DFT results

We ran LDA on a neutral native Cd interstitial (Cdᵢ) in rhombohedral ordered CdSnS₀.₅Se₁.₅ [R3m] (32-atom supercell) and found that its largest shift of a host atom is 0.942 Å.
When a neutral H interstitial defect (Hᵢ) in orthorhombic IrNiSi₂ [Pmn2₁] (32-atom supercell) is calculated with PBE, the largest shift of a host atom is 0.161 Å.
We ran PBE on a neutral native Ge interstitial (Geᵢ) in 4H-Ge (32-atom supercell) and found that its largest shift of a host atom is 0.167 Å.
We ran r²SCAN on a neutral O interstitial defect (Oᵢ) in tetragonal KMgBi [P4/nmm] (24-atom supercell) and found that its largest shift of a host atom is 0.430 Å.
We ran PBEsol on a neutral Ba interstitial in rock-salt BaS [Fm-3m] (32-atom cell) and found that its largest shift of a host atom is 0.454 Å.
When a neutral native Hg interstitial (Hgᵢ) in trigonal ordered Hg₀.₅Zn₀.₅Se₀.₅Te₀.₅ [P3m1] (36-atom supercell) is calculated with r²SCAN, the largest shift of a host atom is 0.222 Å.
When a neutral native Al interstitial (Alᵢ) in orthorhombic ordered Ga₀.₂Al₀.₈As [Imm2] (30-atom supercell) is calculated with PBEsol, the largest shift of a host atom is 0.374 Å.
We ran PBEsol on a neutral O interstitial in Ga2InN3 [P-3m1] (24-atom cell) and found that its largest shift of a host atom is 0.691 Å.
When a neutral H interstitial defect (Hᵢ) in orthorhombic Nb₂CN [Pmm2] (32-atom supercell) is calculated with PBE, the largest shift of a host atom is 0.049 Å.
When a neutral O interstitial defect (Oᵢ) in tetragonal ZrNbCN [P4/mmm] (32-atom supercell) is calculated with r²SCAN, the largest shift of a host atom is 0.297 Å.
When a neutral O interstitial in HfN [P63/mmc] (36-atom cell) is calculated with PBEsol, the largest shift of a host atom is 0.262 Å.
When a neutral O vacancy (site 3 of 4) in Y2TaNbO8 [C2] (24-atom cell) is calculated with PBE, the largest shift of a host atom is 0.257 Å.
We ran PBE on a neutral H interstitial defect (Hᵢ) in rhombohedral ordered ZnS₀.₅Se₀.₅ [R3m] (28-atom supercell) and found that its largest shift of a host atom is 0.554 Å.
We ran PBE on a neutral native Te interstitial (Teᵢ) in monoclinic Ge₃SSeTe [Cm] (-1.5% biaxial strain in the (112̄0) plane, 24-atom supercell) and found that its largest shift of a host atom is 3.489 Å.
When a neutral Cu interstitial defect (Cuᵢ) in hexagonal Sr₆GaN₅ [P6₃/mcm] (24-atom supercell) is calculated with PBEsol, the largest shift of a host atom is 0.063 Å.
When a neutral Li interstitial in SnGeO2 [P4/nmm] (32-atom cell) is calculated with rVV10, the largest shift of a host atom is 0.168 Å.